Compound, Symmetry, System, Functional, Remark, Result, measured
Mo3 S6 Te2 V1, P3m1, -, DFT (LDA), -, density of states within about 0.4 eV of the Fermi level 0.253 states/eV per atom; spin polarisation near the Fermi level -16.80 %; largest spin moment on one atom 0.804 μB, -
ScGaAl2N4, Pmm2, "Cd substituting for Al (site 3 of 4), 25% Cd", DFT (PBEsol), doubtful, net spin moment of the cell 0.182 μB; largest spin moment on one atom 0.039 μB, -
Si1 Te6 Ti2, C2/m, "(010) face, slab thickness = 7.3 Å", revPBE, -, ionization potential 4.9 eV, -
Mg1 O6 Ta1 V1, Amm2, -, MACE-MPA-0+D3(BJ) (machine-learned potential), -, transverse speed of sound in a polycrystal 2.144 km/s; elastic Debye temperature 284.1 K, -
S2 Se1 Te1 Ti2, P3m1, -, PBE+D3(BJ), -, volume 21 Å³/atom, -
ScS, R-3m, "Cl substituting for S, under +3% of biaxial strain in the (111) plane, 1 in 16", PET-MAD-S 1.6 (machine-learned potential), -, substitution energy 1.5 eV, -
Hf2 N3 Ti1, Immm, -, DFT (r2SCAN), doubtful: it includes the strain energy of another functional's geometry, energy of mixing from HfN and TiN in the Fm-3m structure 4.218 meV/atom, -
Hf4C3N, Pm-3m, "neutral Hf vacancy (next to 4 C and 2 N), 32-atom cell, from the pure elements", DFT (PBEsol), -, formation energy 7.4 eV, -
CuAl3, Pm-3m, "(111) surface, 9.0 Å film", DFT (LDA), -, density of states within about 0.2 eV of the Fermi level 0.383 states/eV per atom, -
Zr3CN2, Immm, "(001) surface, 4.9 Å film", DFT (PBE), -, work function 2.7 eV, -
CdSn5O6, Pm, "sheet, 1 layer", PBE+D3(BJ), doubtful, electron affinity 3.2 eV, -
β-Sn3N4, P63/m, "(0001) surface, 8.7 Å film", DFT (r2SCAN), -, electron affinity 5.7 eV, -
In5P4Sb, I-4m2, -, PET-OMat-S (machine-learned potential), -, lowest optical phonon at the zone centre (negative if imaginary) 37.43 cm⁻¹, -
low quartz (silica), -, "(0001) face, slab thickness = 11.0 Å", DFT (PBEsol), -, ionization potential 8.4 eV, SiO2 (amorphous): ionisation energy 9.4 eV
Co1 Ni3 Si8, Cmmm, "substitutional As impurity at the Si site (next to 2 Co, 2 Ni and 6 Si), 1 of 16 replaced", DFT (PBEsol), -, density of states within about 0.4 eV of the Fermi level 0.254 states/eV per atom, -
Mo1 W2, Fmmm, "(010) face, slab thickness = 4.5 Å", DFT (PBE), doubtful: it includes the strain energy of another functional's geometry, surface energy 3.0 J/m2, -